Calculated properties

| Crystal | Space group | System | Functional | Remark | Result |
|---|---|---|---|---|---|
| BiNb₅O₁₅ | No. 2 | - | r2SCAN | - | E_f -2.53 eV/atom |
| ScMo₃B₈ | No. 69 | - | r2SCAN | - | K_0 286 GPa |
| Ni₃Ir₂Zn₄GeSb | No. 65 | - | r2SCAN | - | E_f -0.17 eV/atom |
| Sc₂Te₃ | No. 167 | - | r²SCAN+rVV10 | - | shear modulus 27 GPa; Young's modulus of elasticity 69 GPa |
| MgIn₂Ti(BO₃)₄ | No. 148 | - | HSE06 | - | E_f -2.43 eV/atom |
| BeIn₂S₄ | No. 82 | Zn substitutional on In | the study of a defect (r²SCAN, along one configuration coordinate) | - | acceptor-related photoluminescence bandwidth (room temperature) 0.48 eV; HR factor of the defect 23.7 |
| Zn₁₆PdSn₁₅O₄₈ | No. 146 | - | r²SCANh | - | theoretical band gap in the presence of spin-orbit coupling 3.07 eV; crystal density 6.93 g/cm3; E_compound − E_competing phases 40 meV/atom |
| Sr₃MoO₆ | No. 148 | - | HSE06 | - | theoretical energy band gap 3.92 eV |
| Al₅As₃SeS₂ | No. 26 | (100)-oriented surface | r²SCAN+rVV10 | - | surface energy γ 0.73 J m-2 |
| Pt₇Ag₉Ga₂ | No. 156 | - | r2SCAN | - | net spin moment 0.00 Bohr magnetons per atom |
| Be₂Ge₂SbAs₃ | No. 5 | (001)-oriented surface | r2SCAN | - | surface energy γ 0.90 J m-2 |
| Mg2HfSn2Se8 | P43 | (001) surface | r²SCAN+rVV10 | may be polar | surface energy γ 0.48 J m-2 |
| La₂SiO₄Te | No. 57 | (010)-oriented surface | r2SCAN | - | surface energy γ 0.65 J m-2 |
| LiGdHg7Cd7Te8Se8 | Pm | - | r²SCAN+rVV10 | - | E_f -0.53 eV/atom |
| Ni₄Hg₂Ga₃ | No. 139 | (001)-oriented surface, slab: large | RPBE | - | E_ad of H using RPBE 0.56 eV |
| Cs₃Ga₂SiAsTe₅ | No. 2 | - | HSE06 | - | theoretical energy band gap 1.65 eV |
| ThRu2Ga2 | Fddd | - | r2SCAN | - | E_f -0.57 eV/atom |
| PdAuRe₂N₄ | No. 187 | - | r2SCAN | - | crystal density 13.30 g/cm3; E_compound − E_competing phases -1 meV/atom |
| Sr₂HfZrO₆ | No. 14 | - | HSE06 | - | theoretical min. direct gap 5.59 eV; theoretical band gap in the presence of spin-orbit coupling 5.53 eV |
| Bi12MoO20 | I23 | - | r²SCAN+rVV10 | - | volume per atom 15.9 Å3/atom |
| Ba7Bi2V6O25 | P1 | - | HSE06 | - | theoretical min. direct gap 4.04 eV |
| K₄Ba₁₀CuNb₁₅O₅₀ | No. 10 | - | HSE06 | - | theoretical energy band gap 1.78 eV |
| Cu₂MgMn₂O₆ | No. 12 | (001)-oriented surface, on: cation | r²SCAN+U | - | ΔE_ads(CO) at a metal/metalloid cation site -1.94 eV; ΔE_ads(H₂O) at a metal/metalloid cation site -1.17 eV; CO adsorption energy minus H₂O adsorption energy on a metal/metalloid cation -0.76 eV |
| Sr₂Ni₂ScO₄Cl₂F | No. 63 | - | HSE06 | - | theoretical min. direct gap 4.51 eV |